DFT results

We ran r²SCAN+rVV10 on a surface Mo atom (bonded to 10 Mo, and to 2 C of the adsorbate; 0.1 Å above the adsorbate-free surface's top heavy atom; one of 3 alike) beside intact adsorbed NiCp2 on bare Mo(110) (coverage 0.89 per nm²) (remark: partly dissociated, with a bond stretched by over 18%; at best metastable, as a reacted form is lower) and found that its shortest bond length Mo-Mo is 2.72 Å, its longest bond length Mo-Mo is 3.14 Å, its shortest bond length Mo-C (to the adsorbate) is 2.17 Å and its longest bond length Mo-C (to the adsorbate) is 2.53 Å.